Within GGA-PBEsol, tetragonal ZrRh₂Ni in #123 is found to have a Debye temperature from elastic constants of 442.5 K. tetragonal Ba₂Ca₂BiTe₂Br in #139 was studied in GGA-PBEsol, where its Debye temperature from elastic constants equals 185.6 K. tetragonal CsKCaH₄ in #107 was studied in PBEsol+D3(BJ), where its Debye temperature from elastic constants equals 267.7 K. tetragonal CsBaSb in #129 was studied in GGA-PBEsol, where its Debye temperature from elastic constants equals 97.63 K. monoclinic Zr₂TaC₂ in #15 was studied in GGA-PBEsol, where its Debye temperature from elastic constants equals 516.3 K. Within GGA-PBEsol, Zr2Fe2Al in Immm is found to have a Debye temperature from elastic constants of 363.6 K. Within HSE, RhIn2 in P4/mmm is found to have a Debye temperature from elastic constants of 283.2 K. SrAuP in P-6m2 was studied in HSE, where its Debye temperature from elastic constants equals 261.7 K.